[DFT-r2SCAN] RbCuZnF6 (#74): Cu–F nearest-neighbor distance = 1.88 Å, Zn–F nearest-neighbor distance = 1.96 Å, Rb–F nearest-neighbor distance = 2.96 Å
[DFT-r2SCAN] Ni7AsP2 (#139) (remark: elastically unstable): 11 component of the elastic stiffness tensor in Voigt notation = 308 GPa, 12 component of the elastic stiffness tensor in Voigt notation = 136 GPa, 13 component of the elastic stiffness tensor in Voigt notation = 161 GPa, 33 component of the elastic stiffness tensor in Voigt notation = 272 GPa, 44 component of the elastic stiffness tensor in Voigt notation = 93.1 GPa, 66 component of the elastic stiffness tensor in Voigt notation = -6.9 GPa